Computed values

Ba3GaN3HF (space group P-1)
functional: DFT (r2SCAN)
calculated E_gap: 1.48 eV